## LiMgPtGa [P63mc], (0001) surface, slab: large
RPBE results
DFT-RPBE adsorption energy E_ads of H: -0.21 eV
CH3 adsorption energy (RPBE): 0.92 eV
RPBE-calculated ΔE_ads(H) − ΔE_ads(CH3): -1.13 eV

## chalcopyrite CdSiSb2
DD-RSH-CAM with spin-orbit coupling results
calculated VBM–CBM gap: 0.7 eV

## CuLu3O6 [P-1, No. 2]
r2SCAN+U+rVV10 results
ρ_calc: 9.42 g/cc
energy relative to competing phases: 32 meV atom⁻¹

## Pt4Cu3CaO12 [Im-3, No. 204]
r2SCAN+U results
ρ_calc: 9.45 g/cc
energy relative to competing phases: 35 meV atom⁻¹

## MnF2 [Pbcn]
r2SCAN+U (on a learned potential's structures, which DFT didn't relax again where its forces were small, with any size correction from that potential's own relaxations) results
F vacancy migration barrier along the lowest-energy path: 0.39 eV

## In2Hf3N2 [R-3m, No. 166]
r²SCAN results
volume: 16 Å³/atom

## Ca4Al6O12(O2) [R3m]
HSE06 results
calculated smallest valence-to-conduction band separation at the same k-point: 5.22 eV
ρ_calc: 2.59 g/cc
energy relative to competing phases: 9 meV atom⁻¹

## Ac2MgSiN4 [P3121]
r2SCAN+rVV10 results
calculated VBM–CBM gap: 2.4 eV

## Mo3Na4As3H [P2_1/m, No. 11]
a learned potential, on a structure that the potential relaxed and DFT didn't results
MLIP-relaxed volume (no DFT relaxation): 18.99 Å³/atom
MLIP formation energy (MLIP-relaxed structure, no DFT relaxation): -0.300 eV/atom
MLIP energy above competing phases (MLIP-relaxed structure, no DFT relaxation): 65 meV atom⁻¹

## Co2Re2YCa2Si4 [I-4m2, No. 119]
r²SCAN results
volume: 18 Å³/atom

## LiZn6Mo16TcO56 [P1]
r²SCAN results
volume: 18 Å³/atom

## CsRbGa2O7B2 [C222_1, No. 20]
r²SCAN results
modulus of elasticity in shear: 10 GPa
Young's modulus: 27 GPa

## Ni4Si3B [Pm, No. 6]
r²SCAN results
volume: 11 Å³/atom

## Sn2(AsO4)(PO4)(OH)2·2H2O [P1]
r²SCAN results
E_form: -1.5 eV/atom

## Pd3TaTe(001) surface [Amm2, No. 38], sites: 1
RPA, on RPBE's structures results
ΔE_H* (RPA): -0.14 eV

## Sr6PbZr(BO3)6 [R-3]
r2SCAN+rVV10 results
ρ_calc: 4.69 g/cc
energy relative to competing phases: 13 meV atom⁻¹
atomisation energy per atom: 6.45 eV/atom